Computed values

According to r²SCAN+U, Ni1 O4 Ta1 in P2/c has an average Bader charge of Ni of 1.54 e, an average Bader charge of Ta of 3.02 e and an average Bader charge of O of -1.14 e. At the r²SCAN+rVV10 level, Au2 N1 S1 Sr6 in P21/c shows a worst-axis ρ_0λ of 48.9 ×10⁻¹⁶ Ω m². According to r²SCAN+rVV10, Ni1 Te4 Zr2 in Cm has an interband part of Im ε(ω) at a photon energy of 3 eV of 13 and an interband part of Im ε(ω) at a photon energy of 5 eV of 8.6. At the r²SCAN+rVV10 level, BaAc2MnS5 in I4/mcm shows a Ba 5p electron count per atom (filled states) of 6.0, a normalized first moment of the occupied Ba 5p projected density of states about the VBM of -12.82 eV, a Mn 3d electron count per atom (filled states) of 5.4, a normalized first moment of the occupied Mn 3d projected density of states about the VBM of -2.43 eV, an Ac 6d electron count per atom (filled states) of 1.9 and an Ac 5f electron count per atom (filled states) of 0.5. At the r²SCAN+rVV10 level, Cl14 Fr1 Hf1 in P1 shows a computed band-gap energy of 0.0 eV. At the r²SCAN+U level, RbLuCoO3 in Cmcm shows a m_e* of 3.50 m₀. According to DFT (r2SCAN), Al1 Cu1 Sc1 in Imma has a spectral extent of optical hyperbolicity of 0.00 eV and a ⟨ε_2^inter⟩ (800–2500 nm) of 39. According to DFT (r2SCAN), Mo1 Nb1 W4 in C2/m has a Fermi-level density of states g(E_F) in the presence of SOC of 0.36 per eV per atom. According to DFT (r2SCAN), La3 Pd4 Zn4 in Immm has a stiffness coefficient c11 of 124 GPa, a stiffness coefficient c12 of 82.5 GPa, a stiffness coefficient c13 of 62.4 GPa, a stiffness coefficient c22 of 108 GPa, a stiffness coefficient c23 of 60.5 GPa and a stiffness coefficient c33 of 131 GPa. According to DFT (r2SCAN), gallia (Ga2O3) in R3m has an energy above the convex hull of 87 meV atom⁻¹, a crystal binding energy relative to isolated atoms of 4.84 eV atom⁻¹ and a density of 6.11 g/cc. When Ga2O3 (C2/m) is measured, the cohesive energy is 4.94 eV per atom (heats of formation). When Ga2O3 (alpha, R-3c) is measured, the density is 6.44 g/cm³. At the r²SCAN+rVV10 shifted to the HSE06 gap level, Bi1 Cl1 P1 in C2/m shows a n_∞ of 3.10, an ion-clamped dielectric constant of 9.63, an optical constant n at 589 nm of 3.72, a static electronic birefringence of 0.358, a birefringence at 589 nm of 0.786 and an E_onset (direct absorption, α = 1/μm) of 1.48 eV. At the hybrid DFT (HSE06) level, H9 Na1 Rb1 Re1 in Pnma shows a computed band-gap energy of 6.6 eV.